r2SCAN+rVV10 predicts that the (010) surface of α-MoO<sub>3</sub> with 10.8 HF per nm² adsorbed on the clean surface (A = 1.29 nm² per surface cell) (remark: a rebuilt layer, which a real surface needn't reach; the slab may be too thin) has a mean Bader charge per added fluorine atom bonded to 1 H of -0.77 e and a r(F-H), average bond length for added F atoms bonded to 1 H of 0.988 Å.
r2SCAN+rVV10 gives HCl-dosed m-WO<sub>3</sub>(001), initially clean, at an uptake of 3.7 HCl nm⁻² (A = 1.08 nm² per surface cell) a mean Bader charge per added chlorine atom bonded to 1 W of -0.58 e and a r(Cl-W), average bond length for added Cl atoms bonded to 1 W of 2.475 Å.
r2SCAN+rVV10 gives GaN(0001) with 75% of the surface Ga atoms terminated by NH<sub>2</sub> and 25% by NH<sub>3</sub>, after adsorption of 1.9 HCl/nm² (A = 1.05 nm² per surface cell) (remark: a rebuilt layer, which a real surface needn't reach; the polar slab has an unscreened field) a mean Bader charge (added Cl held by hydrogen bonds alone) of -0.77 e.
r2SCAN+rVV10 predicts that HCl-adsorbed rutile GeO<sub>2</sub>(110) (surface density 2.8 HCl nm⁻², no preadsorbed species) (A = 1.07 nm² per surface cell) (remark: sensitive to the slab's thickness) has a mean Bader charge per added chlorine atom bonded to 1 Ge of -0.58 e and a r(Cl-Ge), average bond length for added Cl atoms bonded to 1 Ge of 2.243 Å.